Computed values

formula; symmetry; system; theory; result
MgZn3Se3Te; P3m1; (11-20) biaxial strain, ε = +0.5%; DFT-PBEsol; "total energy per atom referenced to zero strain 0.367 meV per atom; average in-plane stress (σxx + σyy)/2 (tensile > 0) 0.477 GPa"
NbIrSn; F-43m; (001) biaxial strain, ε = -0.8%; DFT-r2SCAN; "total energy per atom referenced to zero strain 2.412 meV per atom; average in-plane stress (σxx + σyy)/2 (tensile > 0) -2.329 GPa"
SeTe2; P1; under biaxial strain of +1% in the (001) plane, other dimensions fixed; DFT (LDA); "total energy per atom referenced to zero strain 2.162 meV per atom; average in-plane stress (σxx + σyy)/2 (tensile > 0) 1.145 GPa"
greenockite (cadmium(II) sulfide); -; -1.5% uniaxial strain parallel to [1-100]; DFT-PBEsol; "total energy per atom referenced to zero strain 0.931 meV per atom; applied uniaxial stress (σ > 0 for tension) -0.728 GPa"
barium silicide (BaSi2); P4332; (001) biaxial strain, ε = +1.2%; PET-OMat-S (machine-learned potential); "total energy per atom referenced to zero strain 1.692 meV per atom; average in-plane stress (σxx + σyy)/2 (tensile > 0) 0.861 GPa"
AlBN2; P3m1; applied [11-20]–[1-100] shear of +6.75%; BLYP; "total energy per atom referenced to zero strain 6.503 meV per atom; σ_shear -8.959 GPa"
In2Ga3P4Sb; R3m; (0001) biaxial strain, ε = -0.8%; DFT-PBEsol; "total energy per atom referenced to zero strain 1.407 meV per atom; average in-plane stress (σxx + σyy)/2 (tensile > 0) -1.194 GPa"
HgZn3Se2Te2; P3m1; +3% uniaxial strain along [11-20]; SevenNet-0+D3(BJ) (machine-learned potential); "total energy per atom referenced to zero strain 2.365 meV per atom; applied uniaxial stress (σ > 0 for tension) 0.945 GPa"